First-principles data

compound & system & functional & remark & result \\
\hline
Cd-doped rock-salt MgO (2 Cd replacing Mg in 16 formula units) & one quasi-random cell, stress-free, space group Fmmm, pseudocubic axes a ≤ b ≤ c, single domain at 0 K and fixed strain & DFT (PBEsol) & not checked against measurements; r2SCAN+rVV10 misses the rise in permittivity seen in real (Be,Mg)O films & large-signal permittivity along c over ±1 MV/cm 12.6; induced polarization along c at 1 MV/cm 1.02 μC cm⁻²; dielectric energy density at an applied field of 1 MV/cm in the c direction 0.51 J/cm³ \\
(Ti, Li)-codoped rock-salt MgO (2 Ti and 4 Li replacing Mg, 16 formula units) & lowest-energy arrangement found, stress-free relaxation, SG C2/m, pseudocubic axes chosen so a ≤ b ≤ c, single domain at 0 K with strain fixed & r2SCAN+rVV10 with PBEsol's Born charges and ε∞ & not checked against measurements; r2SCAN+rVV10 misses the rise in permittivity seen in real (Be,Mg)O films & large-signal permittivity along c over ±1 MV/cm 15.1; induced polarization along c at 1 MV/cm 1.24 μC cm⁻²; dielectric energy density at an applied field of 1 MV/cm in the c direction 0.62 J/cm³ \\
anatase TiO$_{2}$ supercell of 16 formula units with 1 Be and 1 W substituting for Ti & most stable of the configurations tested, unstressed P1 structure, axes as in ideal anatase with a ≤ b, single-domain constant-strain values at 0 K & r2SCAN+rVV10 with PBEsol's Born charges and ε∞ & this method missed its lab check; the cell is polar, so this may be a frozen ferroelectric's response & effective dielectric constant along the b axis over a ±1 MV/cm field range 54.3; ΔP$_{b}$ at 1 MV/cm (stiffer polarity) 4.66 μC cm⁻²; energy storage density at 1 MV/cm along b, in the stiffer direction 2.31 J/cm³; induced dipole moment per unit volume at 1 MV/cm along the dielectrically softer sense of b 4.77 μC cm⁻²; charged energy density for a b-axis field of 1 MV/cm with the dielectrically softer polarity 2.38 J/cm³ \\
Be-doped rock-salt MgO (4 Be replacing Mg in 16 formula units) & one quasi-random cell, (001) film clamped to the lattice of NbN, space group P1, pseudocubic axes a ≤ b, single domain at 0 K and fixed strain & DFT (PBEsol) & not checked against measurements; the rock-salt cell is far from its ideal form; the film keeps a shear from its dopants' order; r2SCAN+rVV10 misses the rise in permittivity seen in real (Be,Mg)O films & effective dielectric constant perpendicular to the film plane over a ±1 MV/cm field range 8.41; field-induced polarization perpendicular to the film at 1 MV/cm, for the stiffer field polarity 0.65 μC cm⁻²; volumetric energy storage density (ESD) at 1 MV/cm across the film thickness in the stiffer bias polarity 0.33 J/cm³ \\
perovskite BaTiO3 with 1 Na for Ba and 1 Ta for Ti in 8 formula units & one quasi-random cell, stress-free, space group Cm, pseudocubic axes a ≤ b ≤ c, single domain at 0 K and fixed strain & DFT (PBEsol) & the same calculation in r2SCAN+rVV10 missed its lab check; the cell is polar, so this may be a frozen ferroelectric's response & effective dielectric constant along the b axis over a ±1 MV/cm field range 68.0; ΔP$_{b}$ at 1 MV/cm (stiffer polarity) 4.60 μC cm⁻²; energy storage density at 1 MV/cm along b, in the stiffer direction 2.20 J/cm³; induced dipole moment per unit volume at 1 MV/cm along the dielectrically softer sense of b 7.27 μC cm⁻²; charged energy density for a b-axis field of 1 MV/cm with the dielectrically softer polarity 4.14 J/cm³ \\
(Y, V) co-doped rutile TiO$_{2}$ with 1 Y and 1 V on Ti sites in 16 formula units & lowest-energy configuration found, relaxed to zero stress, space group P1, ideal rutile axes with a ≤ b, single domain at 0 K and constant strain & r2SCAN+rVV10 with PBEsol's Born charges and ε∞ & this method missed its lab check; the rutile cell can't hold a distortion that may lower it; the cell is polar, so this may be a frozen ferroelectric's response; undoped rutile TiO2 comes out much too soft & large-signal permittivity along c over ±1 MV/cm 241; P(1 MV/cm) − P(0) along c in the stiffer sense 18.40 μC cm⁻²; stored energy density at 1 MV/cm along c (stiffer field polarity) 8.65 J/cm³; induced polarization at 1 MV/cm in the softer direction along the c axis 24.04 μC cm⁻²; energy storage density at 1 MV/cm in the softer direction along the c axis 12.09 J/cm³ \\
perovskite-phase CaTiO$_{3}$ with Nd occupying 6 of the Ca sites and Al occupying 6 of the Ti sites in 8 formula units & single SQS cell, no applied stress, space group Pm, pseudocubic a ≤ b ≤ c, one domain, 0 K, clamped lattice & DFT (PBEsol) & not checked against measurements; r2SCAN+rVV10 overestimates undoped CaTiO3's permittivity & ε$_{r}$ along a between E = −1 and +1 MV/cm 32.0; dielectric polarisation induced along a by a 1 MV cm⁻¹ field 2.75 μC cm⁻²; energy-storage density W at E = 1 MV/cm (E ∥ a) 1.37 J/cm³ \\
perovskite BaZrO$_{3}$:C (1 C_Zr per 8 f.u.) & stress-free R3m reference state, axes a$_{pc}$ ≤ b$_{pc}$ ≤ c$_{pc}$, monodomain at 0 K, fixed-strain boundary conditions & r2SCAN+rVV10 with PBEsol's Born charges and ε∞ & not checked against measurements; the cell is polar, so this may be a frozen ferroelectric's response; its symmetry isn't settled & large-signal permittivity along c over ±1 MV/cm 45.4; P(1 MV/cm) − P(0) along c in the stiffer sense 3.75 μC cm⁻²; stored energy density at 1 MV/cm along c (stiffer field polarity) 1.68 J/cm³; induced polarization at 1 MV/cm in the softer direction along the c axis 4.12 μC cm⁻²; energy storage density at 1 MV/cm in the softer direction along the c axis 1.97 J/cm³ \\
perovskite BaZrO3 with 2 Al for Zr and 1 O vacancy in 8 formula units & lowest arrangement found, stress-free, space group Amm2, pseudocubic axes a ≤ b ≤ c, single domain at 0 K and fixed strain & DFT-LDA & not checked against measurements & large-signal permittivity along c over ±1 MV/cm 48.5; induced polarization along c at 1 MV/cm 4.21 μC cm⁻²; dielectric energy density at an applied field of 1 MV/cm in the c direction 2.08 J/cm³ \\
perovskite PbTiO3 with 6 Zr for Ti in 8 formula units & one quasi-random cell, stress-free, space group Cc, pseudocubic axes a ≤ b ≤ c, single domain at 0 K and fixed strain & DFT (PBEsol) & not checked against measurements; the cell is polar, so this may be a frozen ferroelectric's response & effective dielectric constant along the b axis over a ±1 MV/cm field range 109; ΔP$_{b}$ at 1 MV/cm (stiffer polarity) 7.50 μC cm⁻²; energy storage density at 1 MV/cm along b, in the stiffer direction 3.55 J/cm³; induced dipole moment per unit volume at 1 MV/cm along the dielectrically softer sense of b 11.69 μC cm⁻²; charged energy density for a b-axis field of 1 MV/cm with the dielectrically softer polarity 6.49 J/cm³ \\
potassium- and Ta-codoped perovskite BaTiO$_{3}$ (2 K for Ba, 2 Ta for Ti, 8 f.u.) & one SQS cell, no residual stress, Cm, pseudocubic axes a ≤ b ≤ c, single domain, 0 K, strain held fixed & DFT-LDA & the same calculation in r2SCAN+rVV10 missed its lab check; seems to include a switch that may be irreversible; the cell is polar, so this may be a frozen ferroelectric's response & effective dielectric constant along the b axis over a ±1 MV/cm field range 179; ΔP$_{b}$ at 1 MV/cm (stiffer polarity) 5.62 μC cm⁻²; energy storage density at 1 MV/cm along b, in the stiffer direction 2.67 J/cm³; induced dipole moment per unit volume at 1 MV/cm along the dielectrically softer sense of b 25.92 μC cm⁻²; charged energy density for a b-axis field of 1 MV/cm with the dielectrically softer polarity 9.24 J/cm³ \\
perovskite-type KTaO$_{3}$ & (110) film at 0% biaxial strain, space group Pm-3m, pseudocubic axes a ≤ b, single domain at 0 K and fixed strain & DFT (PBEsol) & the same calculation in r2SCAN+rVV10 missed its lab check; the soft mode is very sensitive to the pseudopotentials & effective dielectric constant perpendicular to the film plane over a ±1 MV/cm field range 170; out-of-plane induced polarization at 1 MV/cm 14.99 μC cm⁻²; energy-storage density W at 1 MV/cm normal to the film 5.60 J/cm³ \\
Sr-doped rock-salt CaO (4 Sr replacing Ca in 16 formula units) & one quasi-random cell, stress-free, space group Fmm2, pseudocubic axes a ≤ b ≤ c, single domain at 0 K and fixed strain & DFT (PBEsol) & not checked against measurements & large-signal permittivity along c over ±1 MV/cm 19.0; induced polarization along c at 1 MV/cm 1.59 μC cm⁻²; dielectric energy density at an applied field of 1 MV/cm in the c direction 0.80 J/cm³ \\
potassium- and Ta-codoped perovskite BaTiO$_{3}$ (4 K for Ba, 4 Ta for Ti, 8 f.u.) & single SQS cell, no applied stress, space group Cc, pseudocubic a ≤ b ≤ c, one domain, 0 K, clamped lattice & DFT (PBEsol) & the same calculation in r2SCAN+rVV10 missed its lab check; the cell is polar, so this may be a frozen ferroelectric's response & ε$_{r}$ along a between E = −1 and +1 MV/cm 111; P$_{ind}$ at 1 MV/cm along the less polarizable of +a and −a 7.21 μC cm⁻²; energy stored per unit volume at 1 MV/cm along a, in the less easily polarised sense 3.19 J/cm³; a-axis polarisation induced by a field of 1 MV/cm in the more polarisable sense 12.19 μC cm⁻²; energy storage density (ESD) at 1 MV/cm in the softer of the ±a directions 5.12 J/cm³ \\
perovskite BaZrO$_{3}$ with 1 N and 1 F both substituting for O per 8 formula units & lowest-energy configuration found, zero stress, Pmm2, pseudocubic axes a ≤ b ≤ c, single domain at 0 K, clamped strain & DFT-LDA & not checked against measurements; its symmetry isn't settled & large-signal permittivity along c over ±1 MV/cm 48.5; induced polarization along c at 1 MV/cm 4.21 μC cm⁻²; dielectric energy density at an applied field of 1 MV/cm in the c direction 2.09 J/cm³ \\
perovskite-phase BaZrO$_{3}$ with Sc occupying 1 of the Zr sites and F occupying 1 of the O sites in 8 formula units & most favorable arrangement found, cell and ions relaxed, space group Pm, pseudo-cubic axes with a ≤ b ≤ c, monodomain fixed-strain response at 0 K & DFT-LDA & not checked against measurements; the cell is polar, so this may be a frozen ferroelectric's response & effective dielectric constant along the b axis over a ±1 MV/cm field range 45.6; ΔP$_{b}$ at 1 MV/cm (stiffer polarity) 3.94 μC cm⁻²; energy storage density at 1 MV/cm along b, in the stiffer direction 1.96 J/cm³; induced dipole moment per unit volume at 1 MV/cm along the dielectrically softer sense of b 3.96 μC cm⁻²; charged energy density for a b-axis field of 1 MV/cm with the dielectrically softer polarity 1.97 J/cm³ \\
perovskite CaTiO3 with 1 K for Ca and 1 Nb for Ti in 8 formula units & one quasi-random cell, stress-free, space group P1, pseudocubic axes a ≤ b ≤ c, single domain at 0 K and fixed strain & DFT-LDA & the same calculation in r2SCAN+rVV10 missed its lab check; the perovskite cell's tilts and polarity may come from its cation order; the cell is polar, so this may be a frozen ferroelectric's response; r2SCAN+rVV10 overestimates undoped CaTiO3's permittivity & ε$_{r}$ along a between E = −1 and +1 MV/cm 144; P$_{ind}$ at 1 MV/cm along the less polarizable of +a and −a 11.05 μC cm⁻²; energy stored per unit volume at 1 MV/cm along a, in the less easily polarised sense 4.90 J/cm³; a-axis polarisation induced by a field of 1 MV/cm in the more polarisable sense 14.36 μC cm⁻²; energy storage density (ESD) at 1 MV/cm in the softer of the ±a directions 6.27 J/cm³ \\
perovskite BaTiO$_{3}$ with 1 La and 1 Na both substituting for Ba per 8 formula units & stress-free monoclinic cell (Cm), most stable ordering examined, a ≤ b ≤ c in pseudocubic notation, constant-strain values for one domain at 0 K & DFT-LDA & the same calculation in r2SCAN+rVV10 missed its lab check; seems to include a switch that may be irreversible; the cell is polar, so this may be a frozen ferroelectric's response & ε$_{r}$ along a between E = −1 and +1 MV/cm 237; P$_{ind}$ at 1 MV/cm along the less polarizable of +a and −a 11.19 μC cm⁻²; energy stored per unit volume at 1 MV/cm along a, in the less easily polarised sense 4.46 J/cm³; a-axis polarisation induced by a field of 1 MV/cm in the more polarisable sense 30.63 μC cm⁻²; energy storage density (ESD) at 1 MV/cm in the softer of the ±a directions 5.40 J/cm³ \\
anatase-phase TiO$_{2}$ in which 1 In and 1 V replace Ti atoms in a cell of 16 formula units & most stable of the configurations tested, unstressed P1 structure, axes as in ideal anatase with a ≤ b, single-domain constant-strain values at 0 K & DFT-LDA & the same calculation in r2SCAN+rVV10 missed its lab check; seems to include a switch that may be irreversible; the cell is polar, so this may be a frozen ferroelectric's response & ε$_{r}$ along a between E = −1 and +1 MV/cm 98.1; P$_{ind}$ at 1 MV/cm along the less polarizable of +a and −a 5.29 μC cm⁻²; energy stored per unit volume at 1 MV/cm along a, in the less easily polarised sense 2.49 J/cm³; a-axis polarisation induced by a field of 1 MV/cm in the more polarisable sense 11.91 μC cm⁻²; energy storage density (ESD) at 1 MV/cm in the softer of the ±a directions 3.10 J/cm³ \\